First-principles data

crystal; system; functional; remark; result
adsorbate-free 4H-SiC(112̄0); etch step CH2F2(g) → CH2 (on 1 Si) + 2 F (each on 1 Si) (CH2F2 breaking its C-F bond), surface unit cell of 1.07 nm²; rev-vdW-DF2//r²SCAN+rVV10; "not checked against measurements; its electronic state is in doubt"; E(product) − E(separated reactants) -2.94 eV
loss of one H atom from adsorbed CH₃N(CH₃)CH₂CH(O)N(CH₃)CH₃ to the Co(0001) surface, leaving CH₃N(CH₃)CH(O)CHN(CH₃)CH₃* and H*; -; optB88-vdW//rev-vdW-DF2; not checked against measurements; reaction energy with each species adsorbed separately 0.30 eV
Si(100)-(2×1) surface with one NH₂ and one H per dimer (all NH₂ on the same side of the dimer row); etch step (*Si)2(*SiH)Si(NH2) + HCl(g) → (*Si)2SiCl(NH2) + *SiH2 (HCl breaking the Si-Si dimer bond), 1.18 nm² supercell; RPBE//r²SCAN+rVV10; not checked against measurements; E(product) − E(separated reactants) -0.25 eV
surface reaction SiH₄* + F* ⟶ SiH₃* + HF* over Si-terminated TaSi₂(101̄2) with 15.7 nm⁻² of preadsorbed F; 1.53 nm² surface supercell; optB88-vdW//rev-vdW-DF2; "not checked against measurements; the surface itself rearranges; the layer rearranges into a lower form than its reference; an adsorbed state may be short-lived; it may split as it lands; the layer rearranges into a higher form than its reference, and a lower one may exist; the layer has a lower arrangement that the search missed; the search may have missed a lower arrangement of the layer; may include a further rebuilding of the surface"; reaction energy with each species adsorbed separately 1.67 eV